DFT results

1. S4TaW [Pmma, no. 51]: PBE+D3(BJ) DOS near E_F (about ±0.4 eV) 0.405 states/eV per atom, shear modulus (VRH average) 38.88 GPa, Hill Young's modulus E_H 96.11 GPa, ν_H 0.236
2. rock-salt SnP [Fm-3m]: LAK (remark: doubtful) DOS near E_F (about ±0.4 eV) 0.298 states/eV per atom
3. Ge3Ti2Zn3 [C2/m, no. 12]: DFT (PBEsol) DOS near E_F (about ±0.4 eV) 0.408 states/eV per atom
4. Sb2Te3 [Immm, no. 71], neutral Te vacancy (site 1 of 4), 30-atom host supercell: DFT (PBEsol) DOS near E_F (about ±0.4 eV) 0.526 states/eV per atom
5. Ti3CrN4 [P4/mmm], S substituting for N (next to 1 Cr and 5 Ti), 1 in 16: DFT (PBEsol) DOS near E_F (about ±0.4 eV) 0.446 states/eV per atom, spin polarization near the Fermi level -0.44 %, net μ_spin per cell 0.421 Bohr magnetons, maximum site-projected spin moment 2.233 Bohr magnetons
6. BInNSb [P3m1, no. 156], Sn substitutional on Sb, 1 in every 9, with -1.2% equibiaxial strain parallel to (0001) in the ordered crystal's frame: DFT-LDA DOS near E_F (about ±0.4 eV) 0.149 states/eV per atom
7. rock-salt LaSb [Fm-3m, no. 225], neutral Sb vacancy, 32-atom host supercell: r2SCAN+rVV10 DOS near E_F (about ±0.4 eV) 0.293 states/eV per atom
8. CN3Zr4 [Cmmm, no. 65]: DFT (PBE) DOS near E_F (about ±0.4 eV) 0.290 states/eV per atom
9. HfTiSi4 [Amm2], neutral Ti vacancy, 30-atom cell: DFT (PBE) DOS near E_F (about ±0.4 eV) 0.255 states/eV per atom
10. Cs2NbF6 [P-3m1], neutral Cs interstitial, 27-atom cell: DFT (PBE) (remark: doubtful) DOS near E_F (about ±0.4 eV) 0.622 states/eV per atom
11. La3Pt2 [R-3, no. 148]: DFT (PBE) DOS near E_F (about ±0.4 eV) 0.985 states/eV per atom
12. In2NSb [P-4m2, no. 115], As substitutional on N, substituted fraction x = 1/8: r2SCAN meta-GGA DOS near E_F (about ±0.4 eV) 0.358 states/eV per atom
13. Co2CuAuIn3Al3 [Pm]: revPBE DOS near E_F (about ±0.4 eV) 0.414 states/eV per atom, ΔE_mix vs. Pm Co2Au2In3Al3 and Pm Co2Cu2In3Al3 20.97 meV/atom
14. Ba2CuO2Se [P4/mmm, no. 123], neutral Ba self-interstitial, 24-atom host supercell: PW91+U DOS near E_F (about ±0.4 eV) 0.085 states/eV per atom
15. CSiZr2 [Pmc2_1, no. 26]: PW91 DOS near E_F (about ±0.4 eV) 0.301 states/eV per atom
16. In3Al3N4P2 [P3m1], neutral In-on-Al antisite (next to 3 N and 1 P), 36-atom cell: r2SCAN meta-GGA DOS near E_F (about ±0.4 eV) 0.073 states/eV per atom
17. S3SeTiZr [P3m1, no. 156], As substitutional on Se, substituted fraction x = 1/4: r2SCAN+D3(BJ) DOS near E_F (about ±0.4 eV) 0.244 states/eV per atom
18. CoGeNi3Si3 [Imm2, no. 44]: AM05 DOS near E_F (about ±0.4 eV) 0.266 states/eV per atom
19. Cd3SeTe2 [C2, no. 5], neutral antisite Te on the Cd sublattice (next to 2 Se and 2 Te), 24-atom host supercell: r2SCAN meta-GGA DOS near E_F (about ±0.4 eV) 0.033 states/eV per atom
20. BaMg4Si3 [P4/mmm, no. 123]: DFT (PBEsol) DOS near E_F (about ±0.4 eV) 0.188 states/eV per atom
21. CInZr2 MAX phase: DFT (PBE) DOS near E_F (about ±0.4 eV) 0.336 states/eV per atom
22. Si2Zr [Cmcm, no. 63], neutral Zr vacancy, 30-atom host supercell: DFT-LDA DOS near E_F (about ±0.4 eV) 0.247 states/eV per atom
23. GeNi2SiSr2 [Pmm2, no. 25]: r2SCAN meta-GGA DOS near E_F (about ±0.4 eV) 0.786 states/eV per atom
24. Hf3Si2 [P4/mbm, no. 127], Zr substitutional on Hf (6-fold site), x_Zr = 16.7%: optB88-vdW DOS near E_F (about ±0.4 eV) 0.689 states/eV per atom
25. Hf2SSe2Te [P3m1, no. 156], neutral Se vacancy (site 1 of 2), 24-atom host supercell: RPBE DOS near E_F (about ±0.4 eV) 0.313 states/eV per atom
26. ε-H2Hf [I4/mmm, no. 139], neutral H self-interstitial, 48-atom host supercell: r2SCAN meta-GGA DOS near E_F (about ±0.4 eV) 0.187 states/eV per atom
27. rock-salt NTi, Nb substitutional on Ti, x_Nb = 6.25%: DFT (PBEsol) DOS near E_F (about ±0.4 eV) 0.393 states/eV per atom
28. Au2Mn [I4/mmm, no. 139], Ag substitutional on Au, substituted fraction x = 1/18: DFT (PBE) DOS near E_F (about ±0.4 eV) 0.355 states/eV per atom, spin polarization near the Fermi level -5.88 %, net μ_spin per cell 35.81 Bohr magnetons, maximum site-projected spin moment 3.882 Bohr magnetons
29. PbS2Ta [P6_3/mmc, no. 194], neutral S vacancy, 32-atom host supercell: DFT (PBE) (remark: doubtful) DOS near E_F (about ±0.4 eV) 0.342 states/eV per atom
30. C5NbTa2Ti2 [R3m, no. 160], P substitutional on C (site 3 of 5), x_P = 20%: r2SCAN meta-GGA DOS near E_F (about ±0.4 eV) 0.400 states/eV per atom
31. WHfSTe3 [P3m1]: r2SCAN+rVV10 DOS near E_F (about ±0.4 eV) 0.358 states/eV per atom
32. Hf3SSe7Ta [Cm, no. 8]: DFT (PBE) DOS near E_F (about ±0.4 eV) 0.289 states/eV per atom